Simulation summary

When Nb substituting for Ta in TaAu4 (I4/mmm) (1 in 5) is calculated with DFT (r2SCAN), the ΔE_sub is -0.20 eV.

We ran DFT (PBEsol) on the Pt_Ga (q = 0) defect (site 1 of 3) in tetragonal Y₂RuPt₃Ga₄ (P-4m2) (30-atom cell, from the pure elements) and found that its defect formation enthalpy ΔHf is 0.74 eV.

We ran SOGGA on the Vac_Rh (q = 0) defect (next to 8 Rh and 4 Ti) in tetragonal TiRh₅Zn₂ (I4/mmm) (32-atom cell) and found that its D(E) averaged from about 0.4 eV below to about 0.4 eV above EF is 0.797 states/eV per atom.

We ran hybrid DFT (HSE06) on the (100) surface of GeSi3 (P-4m2) (13.6 Å film, hydrogen-capped) and found that its slab thickness between the outermost non-H nuclei is 11.66 Å and its d_min (non-H atoms only) is 2.349 Å.

When the Ti_Nb defect (next to 8 Nb) in cubic Nb₃Ru (Fm-3m) (1 in 24) is calculated with PET-OMat-S (machine-learned potential), the ΔE_sub is 0.02 eV.

When rhombohedral Mn₃Fe₅ (R-3m) is calculated with PET-OMat-S (machine-learned potential) (remark: not the ground state), the VRH shear modulus G is 66.41 GPa, the VRH-averaged elastic modulus E is 110.7 GPa, the C11 is 174.4 GPa, the C12 is -22.70 GPa, the C13 is -67.30 GPa and the C33 is 214.7 GPa.

When a (11-20)-oriented trigonal BaMnWO₆ surface (P312) (7.6 Å film) is calculated with LDA+U, the calculated band gap Eg is 1.05 eV.

When the (100) surface of VW (Cmmm) (7.7 Å film) is calculated with WC, the D(E) averaged from about 0.2 eV below to about 0.2 eV above EF is 1.056 states/eV per atom, the spin polarization P close to the Fermi level is 29.49 % and the maximum site-projected spin moment is 1.723 μ_B.

When L21 TiFe₂Sn is calculated with PBEsol+DMFT, the largest paramagnetic-state d-shell local moment at long times is 0.107 μ_B, the max. instantaneous d moment is 1.675 μ_B and the quasi-particle mass in units of the bare band mass is 1.504.

When Ca4PoTe3 (Pm-3m) is calculated with DFT (PBEsol), the electron effective mass m* is 0.33 m₀.

We ran DFT (r2SCAN) on a (110)-oriented cubic Ba₂AuP surface (Fm-3m) (11.0 Å film) and found that its electron affinity is 2.19 eV.

We ran hybrid DFT (HSE06) on a neutral Cl vacancy in Cs2ThCl6 (P-3m1) (27-atom cell) and found that its calculated largest energy gap near the Fermi level is 4.852 eV, its calculated energy gap between occupied and unoccupied states is 1.419 eV, its total magnetic moment per cell is 1 μ_B and its maximum site-projected spin moment is 0.347 μ_B.